Calculated properties

2H-WSe2 [P63/mmc, #194], H interstitial, 2H polytype, at the measured lattice, charge +1, atom: W with 1 H at 1.91 Å and 6 Se at 2.52 to 2.55 Å, 1.9 Å from the defect
functional: HSE06 ΔSCF on r2SCAN geometries
remark: such values missed their lab check, which had only other elements
core-level W 4f binding-energy shift (relative to the perfect crystal): 0.73 eV